Computed values

When the reaction Cl* → Cl(g) (desorption of a radical) at a surface In atom at the trench's edge on β2 phase of the otherwise clean InAs(001)-(2×4) surface (with a bare neighbouring As atom, 2.96 nm² surface cell) is calculated with HSE06-D3(BJ)//r²SCAN+rVV10 (remark: not checked against measurements), the desorption energy is 2.76 eV.
When the reaction Sc* + 3 F* + HI(g) → Sc vacancy + ScF2I(g) + HF(g) at a top Sc atom (originally bonded to 6 F) on ScF3(100) at its sixfold site (1.62 nm² cell) is calculated with HSE06-D3(BJ)//r²SCAN+rVV10 (remark: r2SCAN+rVV10 missed its lab check on which materials etch; includes a rearrangement of the surface; the vacancy's form may be peculiar to r2SCAN+rVV10), the overall reaction energy per atom removed is 5.16 eV.
When N on O's site next to Zr on Si's site in alpha-quartz SiO2 (P3221) (charge +1, atom: N with 1 O at 1.47 Å, 1 Si at 1.72 Å and 1 Zr at 2.06 Å, part of the defect) is calculated with PBEsol ΔSCF on r²SCAN geometries (remark: such values missed their lab check), the core-level N 1s binding-energy shift (relative to N on O's site at charge -1) is 5.17 eV.
When the aqueous oxidation of the Ge-Ge bond of GeH2(GeH3)-GeH3 (a cluster model of germanium) by HO2⁻ (1 further explicit water, etchant at 1 mol/L, one-step oxidation) is calculated with PBE0-D3(BJ)/SMD//B3LYP-D4 (remark: this method missed its lab check; the change with temperature is unreliable; with so few waters the barrier may be far off; ωB97M-V's barriers for Ge and SiGe are far above those from measured etch rates), the log10 of the Eyring rate per bond in s⁻¹ (80 °C, 1 mol/L of etchant) is -3.0.
When tantalum on the titanium site in TiRu (Pm-3m, No. 221) is calculated with DFT (r2SCAN), the Bader charge of Ta is 1.22 e, the magnetic moment of Ta is 0 μB, the relaxation volume is 2.7 Å³, the shortest Ta-Ru distance is 2.67 Å and the shortest Ta-Ti distance is 3.09 Å.
When a sulfur–oxygen defect pair (S_C–O_C) in 4H-SiC (lowest formation energy configuration for each q) is calculated with DD-r²SCAN (remark: not checked against measurements), the lowest principal value of the elastic dipole (positive if it expands the crystal) (charge 0) is 8.7 eV, the middle principal value of the elastic dipole (positive if it expands the crystal) (charge 0) is 20.7 eV and the highest principal value of the elastic dipole (positive if it expands the crystal) (charge 0) is 35.5 eV.
When a fluorine–aluminum defect pair (F_O–Al_Hf) in ZrHfO4 (Pc, No. 7) (polar orthorhombic polymorph, (001) planes occupied alternately by hafnium and zirconium, defect of net charge -2 at the oxygen position 2.04 to 2.13 Å from 2 Hf and 2.17 Å from 1 Zr) is calculated with DFT (r2SCAN) (remark: such values missed their lab check), the initial-state O 1s binding-energy shift from the perfect crystal (one atom 2.1 Å from the defect's centre) is -0.43 eV, the initial-state O 1s binding-energy shift from the perfect crystal (one atom 2.2 Å from the defect's centre) is -0.41 eV, the initial-state O 1s binding-energy shift from the perfect crystal (one atom 2.3 Å from the defect's centre) is -0.49 eV, the initial-state O 1s binding-energy shift from the perfect crystal (one atom 2.5 Å from the defect's centre) is -0.50 eV, the initial-state O 1s binding-energy shift from the perfect crystal (one atom 2.7 Å from the defect's centre) is -0.75 eV and the initial-state O 1s binding-energy shift from the perfect crystal (one atom 2.9 Å from the defect's centre, the lower in value of 2 sorts there) is -0.29 eV.
We ran HISS on Ga-on-Al substitution close to the Al2O3/GaN(0001) heterointerface (1.7 Å into the amorphous Al2O3 from interface 1, the Ga face, (0001), of GaN against Al2O3, at a site bonded to 5 O, Fermi level at the VBM of GaN, against α-Ga and fcc Al) (remark: one site in one model; includes a wider rearrangement of the stack; a hybrid's energy for a metal is a doubtful reference; not checked against measurements) and found that its formation energy (charge 0) is 2.61 eV.